O vacancy decorated with 2 H near the interface of amorphous SiO2 on amorphous InGaZnO4 (model no. 2), at a depth of 5.7 Å in amorphous SiO2 from interface 2; DFT-r2SCAN (remark: one site in one model; the passivant doesn't stay bonded at the defect; includes a wider rearrangement of the stack; an unsure charge correction; not checked against measurements); interstitial-H binding energy (positive if bound) relative to 2 separate H_i 5.0 Å into amorphous SiO2, Fermi energy at the a-InGaZnO4 VBM: 1.14 eV
one HF molecule on free-standing monolayer h-BN with a triangular nine-atom hole (six B and three N) whose 9 rim atoms each carry one H, at the transition state for permeation; r2SCAN+rVV10 (remark: a lower path may be missing); F-H bond length in the molecule: 0.936 Å; average in-plane displacement of the opening's nearest atoms away from the guest: 0.02 Å; maximum atomic displacement Δr_max within the membrane: 0.13 Å; energy penalty for distortion of the host sheet: 0.04 eV; net magnetic moment: 0.00 μ_B
amorphous InGaZnO4 with a low mass density of 4.75 g cm⁻³, O atom (neighbours Zn at 2.00 Å (which has 4 O), In at 2.03 Å (6 O), In at 2.09 Å (5 O); 3.78 Å from the defect) at an O vacancy (charge 0; the missing O was bonded to 3 In; nearest metals In at 1.9 Å, In at 2.1 Å, In at 2.4 Å, Ga at 3.3 Å and Ga at 3.6 Å); HSE06 ΔSCF on r2SCAN geometries (remark: not checked against measurements; a learned potential made the glass); O 1s binding energy relative to the average for oxygen in the defect-free film: -0.97 eV
V-doped 2H-MoSe2 (P63/mmc) with 3.12% of Mo sites substituted (5.0×10²⁰ cm⁻³), bulk layered material, ordered neutral dopants, lattice constants fixed at pristine r2SCAN+rVV10 values, SOC neglected; r2SCAN on r2SCAN+rVV10 geometries (remark: not checked against measurements); dopant-induced VB edge shift (host-core reference): 0.063 eV; retained spectral weight at the valence band maximum (VBM): 96 %; V character of the VBM: 5.6 %; dopant-induced CB edge shift (host-core reference): 0.029 eV; unfolded weight at the conduction band edge Ec: 99 %; V share of the CB edge: 1.8 %